Meep, on r²SCAN predicts that Ca3Zn2Ge3 (Cmcm, no. 63) has a polarization extinction ratio (PER) of the wire grid at 193 nm of 11.0 dB and a TM transmittance of the wire-grid polarizer at 193 nm of 25 %.

Meep, on r²SCAN+rVV10 gives eta-diiron carbide a polarization extinction ratio (PER) of the wire grid at 193 nm of 21.2 dB and a TM transmittance of the wire-grid polarizer at 193 nm of 34 %.

Meep, on r²SCAN with the gap of G0W0 from r²SCAN predicts that orthorhombic aluminum molybdate (gap: G0W0, wavelength: 193, period: 100, width: 30, height: 150) has a polarization extinction ratio (PER) of the wire grid at 193 nm of 0.4 dB and a TM transmittance of the wire-grid polarizer at 193 nm of 95 %.

Meep, on r²SCAN predicts that half-Heusler MgCuSn has a polarization extinction ratio (PER) of the wire grid at 193 nm of 6.7 dB and a TM transmittance of the wire-grid polarizer at 193 nm of 25 %.

Meep, on r²SCAN gives Ni15Zn4Sb (P4/mmm) a polarization extinction ratio (PER) of the wire grid at 193 nm of 16.3 dB and a TM transmittance of the wire-grid polarizer at 193 nm of 27 %.

Meep, on r²SCAN+U with the gap of HSE06 predicts that BiCrO3 (Pnma) (gap: HSE06, wavelength: 193, period: 100, width: 30, height: 225) has a polarization extinction ratio (PER) of the wire grid at 193 nm of 45.5 dB and a TM transmittance of the wire-grid polarizer at 193 nm of 12 %.

Meep, on r²SCAN+rVV10 predicts that CsMo3Se3 (P63/m, no. 176) has a polarization extinction ratio (PER) of the wire grid at 193 nm of 19.9 dB and a TM transmittance of the wire-grid polarizer at 193 nm of 28 %.

Meep, on r²SCAN+rVV10 with the gap of HSE06 gives chalcopyrite silver aluminium selenide (I-42d, no. 122) a polarization extinction ratio (PER) of the wire grid at 193 nm of 33.5 dB and a TM transmittance of the wire-grid polarizer at 193 nm of 25 %.

Meep, on r²SCAN+D4 predicts that GeAs4Se4 (P-3m1, no. 164) has a polarization extinction ratio (PER) of the wire grid at 193 nm of 8.1 dB and a TM transmittance of the wire-grid polarizer at 193 nm of 24 %.

Meep, on r²SCAN with the gap of HSE06 gives Ca3Ga4O9 (Cmm2, no. 35) a polarization extinction ratio (PER) of the wire grid at 193 nm of 7.6 dB and a TM transmittance of the wire-grid polarizer at 193 nm of 62 %.

Meep, on r²SCAN gives Li4Ag4Cd3 (Immm, no. 71) a polarization extinction ratio (PER) of the wire grid at 193 nm of 1.7 dB and a TM transmittance of the wire-grid polarizer at 193 nm of 15 %.

Meep, on r²SCAN gives HfCrSi (Pnma, no. 62) (gap: HSE06, wavelength: 193, period: 100, width: 30, height: 150) a polarization extinction ratio (PER) of the wire grid at 193 nm of 26.2 dB and a TM transmittance of the wire-grid polarizer at 193 nm of 28 %.

Meep, on r²SCAN gives ErZrMn4Si4 (P4/mmm, no. 123) a polarization extinction ratio (PER) of the wire grid at 193 nm of 26.4 dB and a TM transmittance of the wire-grid polarizer at 193 nm of 29 %.

Meep, on r²SCAN with the gap of HSE06 predicts that Nd2Mo3O12 (C2/c, no. 15) has a polarization extinction ratio (PER) of the wire grid at 193 nm of 43.5 dB and a TM transmittance of the wire-grid polarizer at 193 nm of 27 %.

Meep, on r²SCAN+rVV10 with the gap of HSE06 gives LiSbTe2 (R-3m, no. 166) a polarization extinction ratio (PER) of the wire grid at 193 nm of 3.4 dB and a TM transmittance of the wire-grid polarizer at 193 nm of 16 %.

Meep, on r²SCAN with the gap of HSE06 gives La6Ga11NbO28 (C2, no. 5) a polarization extinction ratio (PER) of the wire grid at 193 nm of 10.8 dB and a TM transmittance of the wire-grid polarizer at 193 nm of 52 %.